mercury gallium aluminum selenide HgGaAlSe4 (space group I-4, #82) | r2SCAN+rVV10 | Al quadrupolar coupling magnitude: 2.47 MHz | highest pure quadrupole resonance frequency of aluminum: 0.740 MHz | electric field gradient V_zz at Se: -15.7 ×10²¹ V/m² | EFG asymmetry (Se): 0.58
barium copper germanide BaCu9Ge4 (space group I4/mcm, #140) | DFT (r2SCAN) | Ge quadrupolar coupling magnitude: 30.1 MHz | highest pure quadrupole resonance frequency of germanium: 4.94 MHz
Ba2ScGeS5 (space group Cmc21, #36) | r2SCAN+rVV10 | Ge quadrupolar coupling magnitude: 38.2 MHz | highest pure quadrupole resonance frequency of germanium: 6.15 MHz
MnNiPd6 (space group P4/mmm) | DFT (r2SCAN) | Ni quadrupolar coupling magnitude: 18.8 MHz | highest pure quadrupole resonance frequency of nickel: 9.40 MHz
SrGa2Si2 (space group I4/mmm) | DFT (r2SCAN) | Ga quadrupolar coupling magnitude: 21.4 MHz | highest pure quadrupole resonance frequency of gallium: 10.7 MHz | electric field gradient V_zz at Si: -0.25 ×10²¹ V/m² | EFG asymmetry (Si): 0.00
Ni3VSe3S (space group R3m, #160) | DFT (r2SCAN) | V quadrupolar coupling magnitude: 0.894 MHz | highest pure quadrupole resonance frequency of vanadium: 0.192 MHz | electric field gradient V_zz at Se: -10.1 ×10²¹ V/m² | EFG asymmetry (Se): 0.02 | electric field gradient V_zz at S: -5.17 ×10²¹ V/m² | EFG asymmetry (S): 0.00
intermetallic Ba2ZnAl2 (space group Immm, #71) | DFT (r2SCAN) | Zn quadrupolar coupling magnitude: 23.1 MHz | highest pure quadrupole resonance frequency of zinc: 6.34 MHz | electric field gradient V_zz at Al: 1.84 ×10²¹ V/m² | EFG asymmetry (Al): 0.43 | Al quadrupolar coupling magnitude: 6.52 MHz | highest pure quadrupole resonance frequency of aluminum: 1.89 MHz
ordered Cs2.5Na0.5As (space group P63/mmc, #194) | r2SCAN+rVV10 | As quadrupolar coupling magnitude: 24.7 MHz | highest pure quadrupole resonance frequency of arsenic: 12.4 MHz
ScHf2ZnN (space group P4/mmm) | DFT (r2SCAN) | Hf quadrupolar coupling magnitude: 3445 MHz | highest pure quadrupole resonance frequency of hafnium: 731 MHz | electric field gradient V_zz at Zn: -0.27 ×10²¹ V/m² | EFG asymmetry (Zn): 0.00 | Zn quadrupolar coupling magnitude: 0.783 MHz | highest pure quadrupole resonance frequency of zinc: 0.235 MHz
intermetallic SrCa2Pd7Pt2 (space group R-3m, #166) | DFT (r2SCAN) | Ca quadrupolar coupling magnitude: 0.554 MHz | highest pure quadrupole resonance frequency of calcium: 0.119 MHz
Na3MnSb2Se6 (space group C2/m, #12) | DFT (r2SCAN) | Sb quadrupolar coupling magnitude: 8.26 MHz | highest pure quadrupole resonance frequency of antimony: 2.45 MHz
intermetallic MgPt5Bi (space group P4/mmm, #123) | DFT (r2SCAN) | Bi quadrupolar coupling magnitude: 105 MHz | highest pure quadrupole resonance frequency of bismuth: 17.5 MHz
magnesium rubidium phosphate (space group Pna21, #33) | DFT (r2SCAN) | Mg quadrupolar coupling magnitude: 1.79 MHz | highest pure quadrupole resonance frequency of magnesium: 0.514 MHz | electric field gradient V_zz at P: 0.20 ×10²¹ V/m² | EFG asymmetry (P): 0.96
Sr2CoTiO6 (space group P4/mmm) | r2SCAN+U | Co quadrupolar coupling magnitude: 142 MHz | highest pure quadrupole resonance frequency of cobalt: 30.5 MHz | electric field gradient V_zz at Ti: 2.38 ×10²¹ V/m² | EFG asymmetry (Ti): 0.00 | Ti quadrupolar coupling magnitude: 14.2 MHz | highest pure quadrupole resonance frequency of titanium: 3.05 MHz
K2Mg3GeAs4 (space group C222) | r2SCAN+rVV10 | Ge quadrupolar coupling magnitude: 4.26 MHz | highest pure quadrupole resonance frequency of germanium: 0.711 MHz | electric field gradient V_zz at As: 21.7 ×10²¹ V/m² | EFG asymmetry (As): 0.29 | As quadrupolar coupling magnitude: 163 MHz | highest pure quadrupole resonance frequency of arsenic: 82.6 MHz
Rb2NbI4Cl2 (space group C2/m, #12) | r2SCAN+rVV10 | Nb quadrupolar coupling magnitude: 16.3 MHz | highest pure quadrupole resonance frequency of niobium: 2.71 MHz | electric field gradient V_zz at I: 30.5 ×10²¹ V/m² | EFG asymmetry (I): 0.17 | I quadrupolar coupling magnitude: 507 MHz | highest pure quadrupole resonance frequency of iodine: 151 MHz
La4Cu4O4SeS3 (space group P4mm, #99) | DFT (r2SCAN) | O quadrupolar coupling magnitude: 0.530 MHz | highest pure quadrupole resonance frequency of oxygen: 0.159 MHz | electric field gradient V_zz at Se: -2.50 ×10²¹ V/m² | EFG asymmetry (Se): 0.00
MnHf(SO4)3 (space group R3c, #161) | r2SCAN+U | Hf quadrupolar coupling magnitude: 134 MHz | highest pure quadrupole resonance frequency of hafnium: 28.7 MHz | electric field gradient V_zz at S: -3.91 ×10²¹ V/m² | EFG asymmetry (S): 0.39 | S quadrupolar coupling magnitude: 6.56 MHz | highest pure quadrupole resonance frequency of sulfur: 3.36 MHz
titanium vanadium oxide TiVO4 (space group C2221, #20) | r2SCAN+U | V quadrupolar coupling magnitude: 5.25 MHz | highest pure quadrupole resonance frequency of vanadium: 1.09 MHz
bismuth indium tin sulfide BiInSn2S5 (space group Cmc21, #36) | r2SCAN+rVV10 | In quadrupolar coupling magnitude: 159 MHz | highest pure quadrupole resonance frequency of indium: 24.4 MHz
LaOsGeSi (space group P21/m) | DFT (r2SCAN) | Ge quadrupolar coupling magnitude: 46.9 MHz | highest pure quadrupole resonance frequency of germanium: 7.18 MHz | electric field gradient V_zz at Si: -2.16 ×10²¹ V/m² | EFG asymmetry (Si): 0.48
KHIBr (space group Pm, #6) | r2SCAN+rVV10 | H quadrupolar coupling magnitude: 0.074 MHz | highest pure quadrupole resonance frequency of hydrogen: 0.056 MHz | electric field gradient V_zz at I: 16.1 ×10²¹ V/m² | EFG asymmetry (I): 0.10 | I quadrupolar coupling magnitude: 267 MHz | highest pure quadrupole resonance frequency of iodine: 79.9 MHz
Ca2Ag4Ga3Al (space group P-4m2) | DFT (r2SCAN) | Al quadrupolar coupling magnitude: 4.30 MHz | highest pure quadrupole resonance frequency of aluminum: 1.29 MHz
Sn3AsSCl (space group P21/m, #11) | r2SCAN+rVV10 | S quadrupolar coupling magnitude: 4.82 MHz | highest pure quadrupole resonance frequency of sulfur: 2.71 MHz | electric field gradient V_zz at Cl: -4.13 ×10²¹ V/m² | EFG asymmetry (Cl): 0.15 | Cl quadrupolar coupling magnitude: 8.15 MHz | highest pure quadrupole resonance frequency of chlorine: 4.09 MHz
SrMn(PO4)2 (space group C2/m, #12) | r2SCAN+U | Mn quadrupolar coupling magnitude: 25.5 MHz | highest pure quadrupole resonance frequency of manganese: 7.63 MHz | electric field gradient V_zz at P: -2.73 ×10²¹ V/m² | EFG asymmetry (P): 0.09
intermetallic CuAu6In (space group P4/mmm, #123) | DFT (r2SCAN) | In quadrupolar coupling magnitude: 9.46 MHz | highest pure quadrupole resonance frequency of indium: 1.58 MHz
cobalt aluminum germanide Co2AlGe (space group P4/mmm, #123) | DFT (r2SCAN) | Al quadrupolar coupling magnitude: 3.40 MHz | highest pure quadrupole resonance frequency of aluminum: 1.02 MHz | electric field gradient V_zz at Ge: -2.73 ×10²¹ V/m² | EFG asymmetry (Ge): 0.00 | Ge quadrupolar coupling magnitude: 12.9 MHz | highest pure quadrupole resonance frequency of germanium: 2.15 MHz
Nb2CrMn3 (space group R-3m) | DFT (r2SCAN) | Cr quadrupolar coupling magnitude: 6.08 MHz | highest pure quadrupole resonance frequency of chromium: 3.04 MHz | electric field gradient V_zz at Mn: -2.70 ×10²¹ V/m² | EFG asymmetry (Mn): 0.18 | Mn quadrupolar coupling magnitude: 21.6 MHz | highest pure quadrupole resonance frequency of manganese: 6.43 MHz
barium calcium bismuth oxide Ba3CaBi2O9 (space group P-3m1, #164) | DFT (r2SCAN) | Bi quadrupolar coupling magnitude: 130 MHz | highest pure quadrupole resonance frequency of bismuth: 21.6 MHz
intermetallic MoNi4Pd3 (space group I4/mmm, #139) | DFT (r2SCAN) | Ni quadrupolar coupling magnitude: 10.2 MHz | highest pure quadrupole resonance frequency of nickel: 5.76 MHz
SrMn2(PO4)2 (space group R-3, #148) | r2SCAN+U | Mn quadrupolar coupling magnitude: 3.36 MHz | highest pure quadrupole resonance frequency of manganese: 1.01 MHz | electric field gradient V_zz at P: -3.30 ×10²¹ V/m² | EFG asymmetry (P): 0.00
C7H5ClO2Ru (space group P21/c) | r2SCAN+rVV10 | Cl quadrupolar coupling magnitude: 41.4 MHz | highest pure quadrupole resonance frequency of chlorine: 20.7 MHz